{"formula": "threefold-coordinated Ga with a dangling bond, bonded to two As and one O, near the interface of Al2O3 on the Ga-terminated GaAs(001) surface", "case": "0.5 Å into the GaAs from interface 2, the lower cation-terminated (001) face of GaAs against Al2O3, total charge 0, reaction: among the atoms of Ga• + HCl, a step that breaks Ga-As, O-Al, O-Al and O-H and forms Ga-H, Al-O and O-Al", "xc": "LC-ωPBE", "remark": "one path at one site in one model; an end point may not be fully relaxed; may include a change elsewhere in the stack; the path dips below its end; not checked against measurements", "energy of the final state relative to the neutral dangling bond alone and HCl in the gas [eV]": -0.34}